Within optB86b-vdW, SnClF (space group Pnma) is found to have a density ρ of 4.34 g/cc and a decomposition energy (negative if stable) of -8 meV atom⁻¹. cubic Fe2BeSi (space group No. 225) was studied in DFT (PBE), where its density ρ equals 6.31 g/cc, its decomposition energy (negative if stable) equals -17 meV atom⁻¹, its cohesive energy equals 4.92 eV/atom and its electronic density of states at the Fermi level N(EF) equals 0.81 per eV per atom. trigonal Tb6MgO6Cl8 (space group No. 164) was studied in r2SCAN+rVV10, where its density ρ equals 5.41 g/cc. Within r2SCAN+rVV10, K3Sn2O3Br (space group P-3m1) is found to have a density ρ of 3.77 g/cc, a decomposition energy (negative if stable) of 25 meV atom⁻¹ and a cohesive energy of 3.88 eV/atom. Within r2SCAN meta-GGA, tetragonal NiZr2N2 (space group No. 139) is found to have a density ρ of 7.41 g/cc, a cohesive energy of 6.68 eV/atom and an electronic density of states at the Fermi level N(EF) of 0.40 per eV per atom. tetragonal Ni2Be4P (space group No. 123) was studied in r2SCAN meta-GGA, where its density ρ equals 4.36 g/cc, its cohesive energy equals 4.20 eV/atom and its electronic density of states at the Fermi level N(EF) equals 0.241 per eV per atom. orthorhombic thorium diselenide (space group No. 38) was studied in rev-vdW-DF2, where its density ρ equals 8.52 g/cc and its decomposition energy (negative if stable) equals -65 meV atom⁻¹. As measured, ThSe2 (Pnma) has a density of 8.5 g/cm³. Within r2SCAN meta-GGA, cubic LiCd (space group No. 221) is found to have a density ρ of 5.56 g/cc, a decomposition energy (negative if stable) of 20 meV atom⁻¹, a cohesive energy of 1.57 eV/atom and an electronic density of states at the Fermi level N(EF) of 0.30 per eV per atom.